Simulation summary

Cs2KAg3O6 [C2/m] was studied in r2SCAN meta-GGA (remark: doubtful), where its hole mass (harmonic mean over directions) equals 2.024 m_e. Within AM05, ordered Hg0.25Mg0.75S [R3m, no. 160] is found to have a hole mass (harmonic mean over directions) of 0.466 m_e. Within GGA-PBEsol, MgZn4STe4 [I-4m2, no. 119] (uniaxial [110] strain of +3%) is found to have a hole mass (harmonic mean over directions) of 0.242 m_e, an energy relative to the unstrained cell of 2.928 meV/atom and a uniaxial stress, positive in tension of 1.228 GPa. Within GGA-PBEsol, In2Al5P3As4 [R3m, no. 160] (pressure: 2 GPa) is found to have a hole mass (harmonic mean over directions) of 0.250 m_e. Within GGA-PBEsol, KLaSSe [R3m, no. 160] is found to have a hole mass (harmonic mean over directions) of 0.712 m_e, a shear modulus (Hill average) of 22.20 GPa, a Young's modulus (Hill average) of 55.63 GPa, an elastic constant C11 of 77.69 GPa and an elastic constant C12 of 23.88 GPa. CdHg2Zn2S5 [R3m, no. 160] (pressure: 8 GPa) was studied in r2SCAN meta-GGA, where its hole mass (harmonic mean over directions) equals 0.349 m_e. Within r2SCAN meta-GGA, Cs4KCuO2Te [P4/mmm, no. 123] (remark: doubtful) is found to have a hole mass (harmonic mean over directions) of 2.296 m_e. Within r2SCAN meta-GGA, tetragonal CaTiO3 [I4/mcm, no. 140] (uniaxial [110] strain of +1.5%) (remark: doubtful) is found to have a hole mass (harmonic mean over directions) of 1.962 m_e. Within SCAN, monoclinic ZnWO4 (remark: doubtful) is found to have a hole mass (harmonic mean over directions) of 1.595 m_e. Mg2CdSn3O6 [Cm, no. 8] ([100]–[010] shear strain: +2.25%) was studied in HSE06+D3 (remark: doubtful), where its hole mass (harmonic mean over directions) equals 0.823 m_e. Within r2SCAN+D3(BJ), CBrAs [R3m, no. 160] ((0001) in-plane biaxial strain of -1.5%, no out-of-plane cell relaxation) is found to have a hole mass (harmonic mean over directions) of 1.015 m_e, an energy relative to the unstrained cell of 0.724 meV/atom and a mean in-plane stress, positive in tension of -0.272 GPa. Within mBJ, GeSi2O6 [C222, no. 21] (ε_biax = -1.6% in the (001) plane) (remark: doubtful) is found to have a hole mass (harmonic mean over directions) of 3.342 m_e. Fr2AsOF5 [I4mm] (-0.8% uniaxial strain along [110]) was studied in HSE06 hybrid DFT (remark: doubtful), where its hole mass (harmonic mean over directions) equals 2.820 m_e. Within r2SCAN meta-GGA, Cs4Ag2PBi [Amm2, no. 38] is found to have a hole mass (harmonic mean over directions) of 1.284 m_e and a median energy of the optical transitions of 3.367 eV. Ga5N2P2As [Imm2, no. 44] (uniaxial [010] strain of -1%) was studied in GGA-PBEsol (remark: doubtful), where its hole mass (harmonic mean over directions) equals 0.149 m_e. CsMg2Zn2As3 [Pmmm, no. 47] was studied in r2SCAN meta-GGA, where its hole mass (harmonic mean over directions) equals 0.313 m_e. Sr2CaNP [Imma, no. 74] (constrained to the Sr2CaNAs lattice) was studied in r2SCAN meta-GGA, where its hole mass (harmonic mean over directions) equals 0.383 m_e. Ca6HfS8 [Fm-3m, no. 225] (uniaxially strained by +3% along [111], zero transverse strain) was studied in r2SCAN meta-GGA, where its hole mass (harmonic mean over directions) equals 0.697 m_e, its energy relative to the unstrained cell equals 6.227 meV/atom and its uniaxial stress, positive in tension equals 2.842 GPa. C6H6N4O2 [P-1] (+3% biaxial strain in the (001) plane, other dimensions held) was studied in rVV10 (remark: doubtful), where its hole mass (harmonic mean over directions) equals 4.776 m_e. Within GGA-PBEsol, ZrGa2F8 [C2/m] is found to have a hole mass (harmonic mean over directions) of 1.525 m_e. In5P2AsSb2 [I-4m2, no. 119] was studied in mTASK, where its hole mass (harmonic mean over directions) equals 0.105 m_e. InB3N4 [Amm2, no. 38] was studied in optB88-vdW, where its hole mass (harmonic mean over directions) equals 0.445 m_e. Within LAK, MoW3Te8 [Imm2] (-2% biaxial strain in the (010) plane) (remark: doubtful) is found to have a hole mass (harmonic mean over directions) of 0.520 m_e. Sc6O6SeS2 [P-31m, no. 162] was studied in r2SCAN-L, where its hole mass (harmonic mean over directions) equals 0.684 m_e.